| formula | symmetry | system | theory | remark | workfunction [eV] |
|---|---|---|---|---|---|
| In6NiRh5 (001) surface | P2/m | t_film = 13.7 Å | HSEsol | doubtful: the k-mesh, or the interpolation on it, may be too coarse | 4.70 |